Calculated properties

[PET-OMAD-S (machine-learned potential)] VNbTaN3 in Cm, No. 8: polycrystalline shear modulus in the Voigt-Reuss-Hill approximation = 206.9 GPa, Young's modulus E in the Hill approximation = 506.8 GPa, νH = 0.225, longitudinal acoustic velocity (polycrystalline average) = 7.564 km/s, shear sound speed (polycrystalline) = 4.508 km/s, Debye temperature from elastic constants = 690.3 K
[HSE06 hybrid DFT] GaAl2BP4 in P3m1, +1.5% biaxial strain in the (0001) plane: calculated lowest direct band-gap energy E_dir = 1.429 eV